Computed values

* pair of neutral Pd and Sn atoms in vacuum, lowest electronic state found, spin-unrestricted: scalar-relativistic r2SCAN S² expectation value at an internuclear distance of 0.35 Å 6.03, S² expectation value at an internuclear distance of 0.4 Å 6.02, S² expectation value at an internuclear distance of 0.45 Å 2.01, S² expectation value at an internuclear distance of 0.5 Å 12.01, S² expectation value at an internuclear distance of 0.6 Å 1.02, S² expectation value at an internuclear distance of 0.7 Å 2.01